Calculated properties

| Crystal | Symmetry | System | Theory | Result |
|---|---|---|---|---|
| RbLi3TiSe4 | P-43m | temperature: 600, doping: 21 | a relaxation time of 10 fs in r²SCAN with spin-orbit coupling | maximum n-type power factor at 600 K (τ = 10 fs) 21.7 μW/(cm K²); power factor S²σ at optimal hole doping at 600 K for a relaxation time of 10 fs 26.4 μW/(cm K²) |
| Sr2PtH4 | I4/mmm | - | Boltzmann transport at a constant relaxation time (r²SCAN's bands fitted to HSE06's, with spin-orbit coupling) | maximum n-type power factor at 600 K (τ = 10 fs) 78.5 μW/(cm K²); peak thermoelectric power factor (PF) for electrons along the most favorable axis at 600 K with a constant relaxation time of 10 fs 117.3 μW/(cm K²); power factor S²σ at optimal hole doping at 600 K for a relaxation time of 10 fs 19.1 μW/(cm K²); doping-optimized p-type power factor along the most favorable axis at 600 K for a 10 fs scattering time 28.6 μW/(cm K²); inertial (conductivity) effective mass at 600 K with 10²⁰ electrons/cm³ 0.39 m0; thermopower at 600 K for electron doping of 10²⁰ cm⁻³ within the constant scattering time approximation -285 μV/K |